{"compound": "monoclinic Fe2Pd5Au5", "space_group": "C2/m", "method": "r²SCAN", "heat of formation [eV/atom]": -0.09}
{"compound": "trigonal TlInSnCl6", "space_group": "P312", "method": "r2SCAN+rVV10 shifted to the HSE06 gap", "direct absorption onset at α = 1 μm⁻¹ [eV]": 3.84, "calculated blueshift of the absorption onset from the bandgap [eV]": 0.40, "direct absorption onset at α = 10 μm⁻¹ [eV]": 4.57, "direct absorption coefficient at 589 nm [per μm]": 0.00, "η_max of an ideal 0.5 μm thick solar cell (direct transitions only) [%]": 0.2}
{"compound": "orthorhombic Ti2Co3Ir3", "space_group": "Pmmm", "method": "r²SCAN", "calculated bandgap [eV]": 0.00}
{"compound": "hexagonal CrNb4S8", "space_group": "P63/mmc", "method": "r²SCAN", "incompressibility [GPa]": 84}
{"compound": "AgMgF3", "space_group": "R-3", "method": "r2SCAN shifted to the HSE06 gap", "long-wavelength refractive index": 1.53, "optical dielectric constant": 2.33, "refractive index at a wavelength of 589 nm": 1.54, "Δn (long-wavelength limit)": 0.005, "Δn at 589 nm": 0.005, "V-number": 56}
{"compound": "Sr2CaRh", "space_group": "Cmcm", "method": "r2SCAN+rVV10", "density of states at the Fermi level [per eV per atom]": 0.62}
{"compound": "tetragonal ordered CaIn4.5Ga0.5", "space_group": "P4/mmm", "method": "r²SCAN", "unscreened Drude plasma frequency ħω_p [eV]": 5.88, "lowest principal unscreened plasma frequency [eV]": 4.75, "first (lowest) plasmon energy [eV]": 11.49, "plasmonic quality factor −ε1/ε2 at 633 nm": 2.1, "fraction of incident sunlight absorbed by an opaque specimen [%]": 15, "light transmittance τv of a 10 nm layer [%]": 18}
{"compound": "cubic V2CrFe", "space_group": "Fm-3m", "method": "r²SCAN", "C11 [GPa]": 259, "C12 [GPa]": 39.6, "C44 [GPa]": 87.6}
{"compound": "trigonal MgAgAu2Zn2", "space_group": "P-3m1", "method": "r²SCAN", "remark": "metallic, and in good metals electrons carry most of the heat", "B/G ratio": 2.89, "longitudinal sound velocity vL [km s⁻¹]": 3.70, "shear wave velocity [km s⁻¹]": 1.80, "average speed of sound [km s⁻¹]": 2.02, "Debye temperature θD [K]": 237, "minimum lattice thermal conductivity [W m-1 K-1]": 0.63}
{"compound": "orthorhombic PdP2O6", "space_group": "Pmna", "method": "r²SCAN", "electron effective mass along the a axis [mₑ]": 4.3, "electron effective mass me* along the b direction [mₑ]": 5.0, "electron effective mass along c [mₑ]": 37}
{"compound": "Ca4Mn3AlO10", "space_group": "Pm", "method": "r2SCAN+U", "3d-projected electron count per Mn site in the occupied bands": 4.9, "Mn 3d-band center vs. VBM (occupied states) [eV]": -3.86, "3p-projected electron count per Al site in the occupied bands": 0.7, "Al 3p-band center vs. VBM (occupied states) [eV]": -3.87, "2p-projected electron count per O site in the occupied bands": 5.2, "O 2p-band center vs. VBM (occupied states) [eV]": -3.09}
{"compound": "Ca2GaSi3", "space_group": "Fmmm", "method": "r²SCAN", "reflection dip wavelength λ_dip [nm]": 530, "R_min at the reflectivity dip [%]": 23}
{"compound": "orthorhombic Y3Pd2Ge3", "space_group": "Cmcm", "method": "r²SCAN", "average Bader charge of Y [e]": 1.70, "average Bader charge of Pd [e]": -1.09, "average Bader charge of Ge [e]": -0.97}
{"compound": "monoclinic Pb4VSb3O13", "space_group": "Cm", "method": "r2SCAN+U", "5s-projected electron count per Sb site in the occupied bands": 0.7, "Sb 5s-band center vs. VBM (occupied states) [eV]": -10.03, "5p-projected electron count per Sb site in the occupied bands": 1.1, "Sb 5p-band center vs. VBM (occupied states) [eV]": -6.71, "2p-projected electron count per O site in the occupied bands": 5.0, "O 2p-band center vs. VBM (occupied states) [eV]": -4.34}
{"compound": "monoclinic K2NbI8", "space_group": "C2/m", "method": "r2SCAN+rVV10", "Nb 4d projected DOS at the Fermi level (states/eV per Nb atom)": 1.21, "I 5p projected DOS at the Fermi level (states/eV per I atom)": 0.096}
{"compound": "cubic Ca3Fe4P4", "space_group": "I-43m", "method": "r²SCAN", "shortest Fe–P distance [Å]": 2.23, "shortest Ca–P distance [Å]": 2.93}